Simulation summary

crystal  symmetry  method  result
CsRb2NpF8  No. 119  r2SCAN+U  distance between the nearest neptunium and fluorine atoms 2.19 Å; distance between the nearest rubidium and fluorine atoms 2.88 Å; distance between the nearest cesium and fluorine atoms 2.93 Å
NdMg3  No. 225  r²SCAN  smallest magnesium–magnesium separation d_min 3.21 Å; distance between the nearest neodymium and magnesium atoms 3.21 Å